First-principles data

## RbNa2SbO4 in I-42m, (100) surface, 5.9 Å film
DFT-HSE06 results
ionisation energy: 6.83 eV

## Pd$_7$In$_3$ in C2/m, #12, neutral point defect V$_{Pd}$ (site 1 of 4), 30-atom cell
DFT-r2SCAN results
average DOS within approximately ±0.4 eV of the Fermi level: 0.321 states/eV per atom

## V$_3$Ru(110) slab in Fm-3m, #225, 8.4 Å film
DFT-r2SCAN results
surface formation energy: 3.02 J/m^2

## Ba$_3$Zn$_2$Sn$_2$ in C2/m, #12, point defect Sr$_{Ba}$ (8-fold site), 1 in 12
HSEsol results
average DOS within approximately ±0.4 eV of the Fermi level: 0.472 states/eV per atom

## Hg$_2$OCl in P-1, #2, point defect F$_{O}$, 1 in 8
DFT-r2SCAN results
cell parameter a: 6.098 angstrom
b-axis lattice constant: 6.857 angstrom
unit-cell edge length c: 9.568 angstrom
average distance from the impurity site to the 4 nearest atoms: 2.521 angstrom
volumetric strain based on volume per atom: 2.778 %

## beta-Mn-type Mo$_3$Co$_2$N, neutral point defect V$_{N}$, 24-atom cell
PBEsol+DMFT results
largest persistent d-electron local moment in the paramagnet: 0.572 μB
maximum equal-time d-shell moment: 1.769 μB

## Ba$_2$O(100) slab in P4/nmm, #129, 10.1 Å film
MS-PBEl results
work function Φ: 2.04 eV

## HfTi$_3$Cu$_2$ in P4mm, #99, neutral point defect V$_{Ti}$ (12-fold site), 24-atom cell, from the pure elements
DFT-PBEsol results
ΔE$_f$: 2.77 eV

## CaTlSbCl6 in P312, (11-20) surface, 10.5 Å film
DFT-HSE06 results
calculated smallest valence-to-conduction band gap at the same k-point: 4.009 eV

## tetragonal WO3 in P4/ncc
AM05 results
calculated largest energy gap near the Fermi level: 1.027 eV
calculated E$_{LUMO}$ − E$_{HOMO}$: 1.027 eV
experiment: WO3 (monoclinic, P21/c): band gap 2.8 eV

## MgZrZn$_2$, film, in (110) orientation,, about 12 Å thick, with Li for the outermost Mg
DFT-PBEsol results
calculated band gap: 0.00 eV

## TaSn2 in Fddd, (010) surface, 4.9 Å film
DFT-r2SCAN results
surface formation energy: 1.17 J/m^2

## HfTi2B4 in Immm, Nb substituting for Ti, 1 in 10
r2SCAN+SOC results
average DOS within approximately ±0.4 eV of the Fermi level: 0.297 states/eV per atom

## Ni6Mn5Fe in C2/m
PBEsol+DMFT results
largest persistent d-electron local moment in the paramagnet: 2.556 μB
maximum equal-time d-shell moment: 3.027 μB

## Hf$_4$TiSSe$_9$, neutral point defect Ti$_{Hf}$ (site 2 of 4) in a sheet, 30-atom cell
DFT-PBEsol results
ionisation energy: 5.50 eV

## orthorhombic MnNiGe(010) slab in Pnma, #62, 3.6 Å film
DFT-r2SCAN results
magnetization M: 1.35 μ_B/atom

## TaRuCu$_2$ in I4/mmm, #139, point defect Ni$_{Ru}$, 1 in 9
r2SCAN+rVV10 results
ΔE$_{sub}$: 0.44 eV

## HfCuSiAs in P4/nmm
DFT-HSE06 results
average DOS within approximately ±0.2 eV of the Fermi level: 0.130 states/eV per atom

## Sr3Ca5 in R-3m, (11-20) surface, 10.0 Å film
DFT-PBEsol results
surface formation energy: 0.53 J/m^2

## Ta$_2$Mo$_2$SSe$_7$ in Pm, #6, point defect I$_{Se}$ (site 4 of 7), 1 in 14
rVV10 results
average DOS within approximately ±0.4 eV of the Fermi level: 0.474 states/eV per atom

## FrGaSSe in P-1, (110) surface, 10.6 Å film
DFT-r2SCAN results
ionisation energy: 5.19 eV

## cubic SrTiO3 in Pm-3m, Ba substituting for Sr, 1 in 8
DFT-r2SCAN results
cell parameter a: 3.918 angstrom
volumetric strain based on volume per atom: 0.860 %

## Zr2PtGe2 in P4/mbm, neutral Zr vacancy, 30-atom cell, from the pure elements
DFT-HSE06 results
remark: doubtful: it includes the strain energy of another functional's geometry
ΔE$_f$: 2.10 eV

## NaCl-type GaN(110) slab, 10.5 Å film
DFT-r2SCAN results
surface formation energy: 2.10 J/m^2

## La$_2$Cu$_2$O$_5$ in P4$_2$/m, #84, point defect Ba$_{La}$, 1 in 8
PET-OMat-S (machine-learned potential) results
ΔE$_{sub}$: 3.21 eV

## LaAuAs(11-20) slab in P6$_3$/mmc, #194, 6.6 Å film
SevenNet-l3i5 (machine-learned potential) results
surface formation energy: 0.69 J/m^2

## beta-Mn-type Mo$_3$Al$_2$C, point defect Cd$_{Al}$, 1 in 8
DFT-r2SCAN results
cell parameter a: 6.883 angstrom
average distance from the impurity site to the 12 nearest atoms: 2.872 angstrom
volumetric strain based on volume per atom: 1.311 %

## HfZr$_2$S$_3$Te$_3$ in P1, #1, free-standing 2D crystal, 2 layers
DFT (LDA) results
average DOS within approximately ±0.2 eV of the Fermi level: 0.150 states/eV per atom

## Zr$_3$S in Cmcm, #63
PET-MAD-S 1.6 (machine-learned potential) results
Voigt–Reuss–Hill shear modulus: 51.01 GPa
Hill Young's modulus E$_H$: 132.8 GPa
isotropic Poisson ratio (VRH): 0.301
isotropic aggregate V$_P$: 5.278 km s⁻¹
S-wave velocity of the polycrystalline material: 2.814 km s⁻¹
θ$_D$^el: 346.6 K

## Zn2In3 in P63/mmc, Hg substituting for In (10-fold site), 1 in 18
DFT (LDA) results
average DOS within approximately ±0.4 eV of the Fermi level: 0.373 states/eV per atom

## Tl$_2$Se$_5$(110) slab in C2/m, #12, 12.3 Å film
DFT-r2SCAN results
remark: doubtful: this method may have relaxed the cell to another structure than the given one
ionisation energy: 4.43 eV

## AuSb in R-3m, #166
DFT-r2SCAN results
average DOS within approximately ±0.4 eV of the Fermi level: 0.441 states/eV per atom